Calculated properties

crystal  space group  case  theory  remark  electron effective mass m* [m_e]  experiment
ordered HfS₀.₂₅Se₁.₇₅  P3m1  -  rev-vdW-DF2  -  0.43  -
cadmium titanium tin oxide (Cd₂TiSnO₆)  R3  ε_biax = +1% in the (0001) plane  r2SCAN  -  0.36  -
ordered Sn₀.₅Ge₂.₅N₄  F-43m  -0.8% axial strain in the [001] direction  PBE  -  0.15  -
MgZn₂S₂Te  Imm2  -  PBEsol  -  0.15  -
strontium hafnium titanium oxide (Sr₂HfTiO₆)  Pmm2  +1.5% axial strain in the [100] direction  revPBE  -  1.35  -
trigonal Se  P3221  -  GLLB-SC  -  0.23  -
RbSO₂F  P2₁/m  ε_biax = +2% in the (001) plane  PBEsol+D3  doubtful  2.09  -
Ga3AlO6  Cm  +1.6% uniaxial strain along [010]  PBEsol+D3  -  0.25  -
cesium potassium magnesium selenide (CsKMgSe₂)  P-4m2  external pressure of 3 GPa  PBEsol  -  0.38  -
Bi₅SbTe₉  -  isolated sheet, under an in-plane biaxial strain of +1%  PBEsol  -  0.09  -
ordered AlP₀.₇₅As₀.₂₅  Amm2  uniaxial [010] strain of +2.4%, laterally clamped  r2SCAN  doubtful  0.31  -
Ba2ZrSnO6  P4/mmm  -  PBEsol  -  0.40  -
RbNaSeO₄  P-3m1  -  AM05  -  0.57  -
lanthanum yttrium aluminum oxide (LaYAl₂O₆)  I-42m  -2.4% axial strain in the [100] direction  PBE  -  0.63  -
scandium indium yttrium nitride (Sc₂InYN₄)  P2/m  -  PBEsol  -  0.27  -
zircon-type ScPO₄  I4₁/amd  -  LDA  doubtful  2.38  -
PbTi₂SiO₈  P3m1  external pressure of 4 GPa  r2SCAN  -  0.85  -
titanium platinum sulfide (TiPtS₄)  P2/m  -  rev-vdW-DF2  doubtful: the gap is so narrow that the bands may be inverted  0.38  -
CsPbBr₂Cl  P4/mmm  ε_biax = +1.6% in the (100) plane  r2SCAN  -  0.25  -
LaSb₅O₁₂  R-3m  ε_biax = +2.4% in the (0001) plane  revPBE  -  1.25  -
bismuth aluminum oxide (BiAlO₃)  I4/mcm  -  SCAN  -  0.23  -
aluminum selenide (AlSe)  -  isolated sheet, uniaxially strained by -0.75% along a shortest lattice vector  r2SCAN  -  0.36  -
α-PbO2-type SnO₂  -  -  PBE  -  0.13  SnO2 (P42/mnm): electron mass = 0.3 m_e (density-of-states)
GaVO4  Cmmm  on the lattice of AlVO4  AM05  -  0.72  -
KNaNiF4  Fmm2  -1.5% biaxial strain in the (001) plane, other dimensions held  r2SCAN  -  4.89  -
InAsF4  Cmmm  -  PBE  -  0.68  -
GeSi₄C₇  P-6  shear strain of +1.5% between the [11-20] and [1-100] directions  PBE+D3  doubtful: the gap is so narrow that the bands may be inverted  0.06  -
Ge3Si3N8  C2  -1% uniaxial strain along [001]  PBEsol  -  0.38  -
potassium magnesium arsenide (KMgAs)  P4/nmm  using the KMgSb cell parameters  r2SCAN  -  0.16  -
ordered CdS₀.₅Se₀.₅  Cm  shear strain of +1.5% between the [100] and [010] directions  PBE  -  0.09  -
strontium scandium niobium oxide (Sr₂ScNbO₆)  I4/m  -1.5% axial strain in the [100] direction  PBEsol  doubtful: the result may have an error that comes from the set-up or the analysis  0.80  -
lithium cobalt tantalum oxide (Li₂Co₃TaO₈)  R-3m  -  PW91  -  1.27  -